DFT results

compound & symmetry & case & functional & remark & result \\
\hline
RuRh2CoAl4 & P4mm & -2.25% biaxial strain in the (001) plane, other dimensions held & DFT-PBE & - & mean density of states in a window of roughly ±0.2 eV centred on E$_F$ 0.286 states/eV per atom; total energy per atom referenced to zero strain 19.29 meV atom⁻¹; average in-plane stress (tensile positive) -11.31 GPa \\
Na4PtO4 & I4/m & - & LAK & - & mean density of states in a window of roughly ±0.2 eV centred on E$_F$ 1.010 states/eV per atom \\
Ta$_2$Si$_3$C$_5$ & #119 & +1.6% biaxial strain in the (001) plane, other dimensions held & DFT-PBE & - & mean density of states in a window of roughly ±0.2 eV centred on E$_F$ 0.424 states/eV per atom \\
Sn$_2$InAu$_2$Sb & #115 & - & DFT-PBE & doubtful & mean density of states in a window of roughly ±0.2 eV centred on E$_F$ 0.491 states/eV per atom \\
CdPd$_5$Se & #123 & - & r2SCAN+rVV10 & - & mean density of states in a window of roughly ±0.2 eV centred on E$_F$ 0.291 states/eV per atom \\
MoReS3Se & P3m1 & +3% biaxial strain in the (0001) plane & PBE+D3(BJ) & - & mean density of states in a window of roughly ±0.2 eV centred on E$_F$ 0.588 states/eV per atom; total energy per atom referenced to zero strain 16.58 meV atom⁻¹; average in-plane stress (tensile positive) 4.586 GPa \\
SnVAs$_2$Cl$_2$ & #10 & at 2 GPa & DFT (LDA) & - & mean density of states in a window of roughly ±0.2 eV centred on E$_F$ 0.568 states/eV per atom; DOS spin polarization near E$_F$ 26.66 %; maximum local spin moment 0.434 Bohr magnetons \\
TiNbSi$_4$ & #38 & - & DFT-PBE & - & mean density of states in a window of roughly ±0.2 eV centred on E$_F$ 0.417 states/eV per atom \\
GaTi$_6$BSb & #174 & - & DFT-PBE & - & mean density of states in a window of roughly ±0.2 eV centred on E$_F$ 0.675 states/eV per atom \\
face-centered cubic Rh & - & - & DFT-r2SCAN & - & mean density of states in a window of roughly ±0.2 eV centred on E$_F$ 1.282 states/eV per atom; ⟨v$_F$⟩ 6.243 10⁵ m/s \\
WSnTe$_4$ & #187 & +3% biaxial strain in the (0001) plane & DFT (LDA) & - & mean density of states in a window of roughly ±0.2 eV centred on E$_F$ 0.400 states/eV per atom \\
BiGaCu$_6$ & #187 & +1% biaxial strain in the (0001) plane & LAK & - & mean density of states in a window of roughly ±0.2 eV centred on E$_F$ 0.287 states/eV per atom \\
Al$_4$NiPt$_3$ & #146 & +1% biaxial strain in the (0001) plane & DFT-PBEsol & - & mean density of states in a window of roughly ±0.2 eV centred on E$_F$ 0.196 states/eV per atom; total energy per atom referenced to zero strain 2.752 meV atom⁻¹; average in-plane stress (tensile positive) 3.080 GPa \\
RuTi & #221 & on the lattice of VRu & LAK & - & mean density of states in a window of roughly ±0.2 eV centred on E$_F$ 0.217 states/eV per atom; ⟨v$_F$⟩ 7.400 10⁵ m/s \\
Pt2SSe3 & Cm & -0.8% biaxial strain in the (100) plane & DFT (LDA) & doubtful & mean density of states in a window of roughly ±0.2 eV centred on E$_F$ 0.208 states/eV per atom \\
NbW2CN2 & Cm & +1.5% biaxial strain in the (001) plane & DFT-PBE & - & mean density of states in a window of roughly ±0.2 eV centred on E$_F$ 0.305 states/eV per atom \\
beta′-ZnAg & - & -2.25% biaxial strain in the (001) plane, other dimensions held & LAK & - & mean density of states in a window of roughly ±0.2 eV centred on E$_F$ 0.241 states/eV per atom; ⟨v$_F$⟩ 15.06 10⁵ m/s; average in-plane stress (tensile positive) -4.077 GPa \\
FePtPdNi & Pmmm & -3.6% biaxial strain in the (010) plane & DFT-PBE & - & mean density of states in a window of roughly ±0.2 eV centred on E$_F$ 0.902 states/eV per atom; ⟨v$_F$⟩ 3.057 10⁵ m/s; DOS spin polarization near E$_F$ -55.28 %; maximum local spin moment 3.124 Bohr magnetons; total energy per atom referenced to zero strain 33.24 meV atom⁻¹; average in-plane stress (tensile positive) -11.40 GPa \\
NbBiPb$_2$O$_6$ & #123 & - & DFT-PBE & - & mean density of states in a window of roughly ±0.2 eV centred on E$_F$ 0.194 states/eV per atom \\
Pt$_2$Si & #139 & +1% uniaxial strain along [001] & rSCAN & - & mean density of states in a window of roughly ±0.2 eV centred on E$_F$ 0.234 states/eV per atom; ⟨v$_F$⟩ 11.39 10⁵ m/s \\
WGeSi & #65 & +2.4% biaxial strain in the (001) plane & DFT-PBEsol & - & mean density of states in a window of roughly ±0.2 eV centred on E$_F$ 0.241 states/eV per atom \\
SnGe2Si5 & P3m1 & -0.8% biaxial strain in the (0001) plane & DFT-PBEsol & - & mean density of states in a window of roughly ±0.2 eV centred on E$_F$ 0.135 states/eV per atom \\
Sn$_2$InAu & #164 & - & WC & - & mean density of states in a window of roughly ±0.2 eV centred on E$_F$ 0.361 states/eV per atom; ⟨v$_F$⟩ 9.355 10⁵ m/s \\
GaSc$_3$Si & #221 & - & DFT-PBE & doubtful & mean density of states in a window of roughly ±0.2 eV centred on E$_F$ 0.653 states/eV per atom \\